Simulation summary

formula; space group; case; functional; remark; result
Mo4Se5Te3; P1; -; TASK; -; "calculated largest energy gap near the Fermi level 0.953 eV; calculated E_LUMO − E_HOMO 0.953 eV"
rhombohedral AlCr3Mn2S8; R-3m; neutral Mn_Cr, 28-atom cell, from the pure elements; DFT (PBEsol); -; formation enthalpy 0.40 eV
rhombohedral CdK2Cs2AsP; R3m; -; DFT (PBEsol); -; incompressibility 15 GPa
trigonal TiSi2; P3212; Cd_Ti, 1 in 9; r2SCAN meta-GGA; -; density of states within about 0.4 eV of the Fermi energy 0.351 states/eV per atom
monoclinic YSeO3F; P21/m; -; RS-DDH; -; "calculated largest energy gap near the Fermi level 7.115 eV; calculated E_LUMO − E_HOMO 7.115 eV"
Ti2Sn; P63/mmc; Er substituting for Sn, 16.7% Er; r2SCAN meta-GGA; doubtful: the cells may be in different spin or electronic states, so their differences needn't come from the stated change; density of states within about 0.4 eV of the Fermi energy 0.854 states/eV per atom
tetragonal Pd2CeGe2; I4/mmm; In_Ge, 10% In; DFT (PBEsol); -; "unit cell dimension a 4.319 Å; c-axis lattice parameter 10.01 Å; average distance from the dopant site to its 5 nearest neighbors 2.656 Å; change in average atomic volume 2.455 %"
HfPt4Se10; P-3m1; -; HISS; -; density of states within about 0.4 eV of the Fermi energy 0.052 states/eV per atom
monoclinic AlIn5P6; C2; Ge_P (site 3 of 3), 1 in 18; HSE06 hybrid DFT; -; "calculated largest energy gap near the Fermi level 1.455 eV; calculated E_LUMO − E_HOMO 0.000 eV"
Pd2RuHf3; -; slab model of the (110) surface, about 9 Å thick, with Pt for the outermost Pd; r2SCAN meta-GGA; -; density of states within about 0.2 eV of the Fermi energy 0.759 states/eV per atom
monoclinic ZrScLa2As4; P2/m; neutral V_Zr, 32-atom cell, from the pure elements; rev-vdW-DF2; doubtful: it includes the strain energy of another functional's geometry; formation enthalpy 4.63 eV
tetragonal ordered KI0.5Cl0.5; P4/mmm; -; PBE0; doubtful: it includes the strain energy of another functional's geometry; mixing enthalpy with respect to Fm-3m KCl and Fm-3m KI 50.73 meV atom⁻¹